The H–As complex (H_i–As_Ga) in zinc-blende GaAs (#216) (charge 0, spin 1/2, about C3v symmetry, nucleus: H with 1 As at 1.56 Å, part of the defect, 2.83 Å from the atom with the most spin) was studied in r²SCAN on HSE06 geometries (remark: this charge is never the stable one), where its ¹H isotropic hyperfine coupling constant equals -6.84 MHz, its T(¹H) (A∥ = A_iso + 2T) equals 0.75 MHz and its integrated spin magnetization in the atom's Voronoi volume equals 0.004 electrons.
An In atom (with a share of the trapped electrons; neighbours O at 2.13, 2.14 and 2.16 Å; nearest metal Zn at 2.72 Å; 1.57 Å from the defect) at an O vacancy with one H 2.5 Å away (charge -1; as H on metal; the missing O was bonded to 1 In and 3 Zn; the metals nearest to the vacant site are In at 1.6 Å, Zn at 1.8 Å, Zn at 1.8 Å, Zn at 2.1 Å and In at 3.4 Å) in indium zinc oxide (amorphous, 1 In per 2 Zn) was studied in r²SCAN (remark: such values missed their lab check, which had only other elements; a learned potential made the glass; it may ionize in a larger cell; metals trap two of the electrons, and in HSE06 such forms are almost never as stable as charge +1), where its quadrupole coupling constant C_Q of ¹¹⁵In equals 156 MHz and its asymmetry parameter of the nuclear quadrupole interaction equals 0.68.
Within DD-PBE0 on r²SCAN geometries, amorphous Na2Si2O5 with one added Ir atom (midgap Fermi level) (remark: not checked against measurements; a learned potential made the glass; an electronic state is unsure) is found to have an energetically favoured charge state of 2 e.
Interstitial H (3.2 Å into the electrode from the electrode's outer plane; nearest its centre are H at 0.0 Å, Ti at 1.7 Å and Ti at 1.8 Å) in a stack of TiN(001)/a-SiO2/TiN(001) MIM structure with 1.7 added oxygen atoms per nm² was studied in PBEsol on r²SCAN geometries (remark: atoms' shifts narrowly missed their lab check; one small model of the interface), where its defect-induced initial-state Ti 2p core-level shift for one atom 3.5 Å from the defect center equals 0.10 eV.
Within GGA-PBEsol, F interface diffusion at the Ir(111) ∥ α-quartz SiO2(0001) CSL interface (O-terminated) (13:4 coincidence cell, rotation angle 13.9°, SiO2 strained by -0.4% and -0.4%) (remark: the same calculation in r2SCAN missed its lab check; an idealized interface) is found to have a migration energy of the substitutional fluorine–iridium vacancy complex along [-101] of 3.31 eV and a migration energy of the substitutional fluorine–iridium vacancy complex along [1-21] of 3.31 eV.
Randomly placed F atoms on N sites in ZrN (Fm-3m) (12.0 per 100 lattice sites, or 24% of the N sites) was studied in GGA-PBEsol (remark: many defects may have changed form on relaxing), where its rms displacement u_rms of atoms from their lattice sites equals 0.49 Å and its largest principal strain against the perfect crystal at equal volume, in any cell, uncertain by up to 2 points equals 1.0 %.
gaseous Hf(N(CH3)2)2(CH3O)Cp was studied in ωB97X-D3(BJ), where its electric dipole moment equals 0.80 D.
Within r²SCAN+rVV10//rev-vdW-DF2, the reaction Ir(C2H4)2(Cp)* → Ir(cyclo[CCHCHCHCH])(C2H4)2* + H* on Ir(111) precovered with 5.6 CO per nm² (periodic surface cell of 1.61 square nanometres) (remark: the same calculation in rev-vdW-DF2 missed its lab check on clean surfaces' barriers; any barrier to entering the layer is left out) is found to have an energy of the activated complex relative to the reactant in the gas phase of -0.87 eV.